Calculated properties

formula	symmetry	system	functional	result
Al4B2N3Sb3	P3m1, No. 156	-	LDA	density of states within about 0.4 eV of the Fermi level 0.227 states/eV per atom
Pd8Pb3Si	P-6m2	at 12 GPa	r²SCAN	density of states within about 0.4 eV of the Fermi level 0.397 states/eV per atom
Co3NiSi8	C2/m, No. 12	under uniaxial strain of -1% in the [100] direction	PBE	density of states within about 0.4 eV of the Fermi level 0.276 states/eV per atom; energy relative to the unstrained cell 1.025 meV/atom; uniaxial stress, positive in tension -2.275 GPa
Ca2In	Pnma, No. 62	biaxially strained by -1% in the (001) plane	PBEsol	density of states within about 0.4 eV of the Fermi level 0.780 states/eV per atom; energy relative to the unstrained cell 1.339 meV/atom; mean in-plane stress, positive in tension -0.634 GPa
MnRuCo2Pt2Ni2	P4/mmm, No. 123	biaxially strained by -2.4% in the (001) plane	r²SCAN	density of states within about 0.4 eV of the Fermi level 0.742 states/eV per atom; spin polarisation near the Fermi level -13.65 %; largest spin moment on one atom 3.666 μB; energy relative to the unstrained cell 12.43 meV/atom; mean in-plane stress, positive in tension -6.781 GPa
Ti4Co7Ge6	Im-3m, No. 229	using the Zr4Co7Ge6 cell parameters	LDA	density of states within about 0.4 eV of the Fermi level 0.807 states/eV per atom
PbSi5C5Sn	P3m1, No. 156	using the GeSi5C5Sn cell parameters	PBEsol	density of states within about 0.4 eV of the Fermi level 0.205 states/eV per atom
Co4Ge7Si	C2, No. 5	uniaxially strained by +1.5% along [100], zero transverse strain	PBE	density of states within about 0.4 eV of the Fermi level 0.436 states/eV per atom; energy relative to the unstrained cell 2.005 meV/atom; uniaxial stress, positive in tension 3.250 GPa